r²SCAN+rVV10//rev-vdW-DF2 predicts that the reaction cyclo[CCHCHCHCHCH]* + O* → cyclo[CCCHCHCHCH]* + OH* on Ru(0001) (remark: the same calculation in rev-vdW-DF2 missed its lab check) has an energy barrier measured from the isolated adsorbed reactants of 1.90 eV.
RPBE//rev-vdW-DF2 gives the reaction Mo(N(CH3)2)2* + H* → Mo(N(CH3)2)* + HN(CH3)2* on Si-terminated Mo3Si(110) (remark: the saddle is only one stage's, and another may be higher; DFT didn't follow the whole path) an energy barrier measured from the isolated adsorbed reactants of 0.85 eV.
RPBE//rev-vdW-DF2 gives WOCl4* + Si* → WOCl3* + SiCl* on Si-terminated tetragonal WSi2(112) (remark: the saddle has no imaginary mode on a rigid slab; the barrier may be far too high, as the path may not begin at the reactant's lowest pose) an energy barrier measured from the isolated adsorbed reactants of 0.60 eV.
rev-vdW-DF2 gives the reaction CHCHCHCCHCO* + O* → CCHCHCCHCO* + OH* on the Ir(111) surface (remark: this method missed its lab check) an energy barrier measured from the isolated adsorbed reactants of 1.70 eV.
optB88-vdW//rev-vdW-DF2 gives the reaction MoCl5* + B* → MoCl4* + BCl* on Mo(321) (remark: the same calculation in rev-vdW-DF2 missed its lab check; the barrier may be far too high, as the path may not begin at the reactant's lowest pose; further bonds break past the saddle) an energy barrier measured from the isolated adsorbed reactants of 1.17 eV.
rev-vdW-DF2 predicts that the reaction H2* + F* → HF* + H* on Si/Ti-terminated Ti5Si3(0001) (remark: this method missed its lab check; the program warned about an electronic state; a much lower path may exist) has an energy barrier measured from the isolated adsorbed reactants of 2.81 eV.
RPBE//rev-vdW-DF2 gives the Langmuir–Hinshelwood step cyclo[CCH2CH2CHCHCHCH2CH](a) + O(a) → cyclo[CCCH2CH2CHCHCHCH2](a) + OH(a) over Rh(211) an energy barrier measured from the isolated adsorbed reactants of 1.21 eV.
RPBE//rev-vdW-DF2 predicts that the reaction H2* + Cl* → HCl* + H* on Si-terminated TaSi2(10-12) has an energy barrier measured from the isolated adsorbed reactants of 1.10 eV.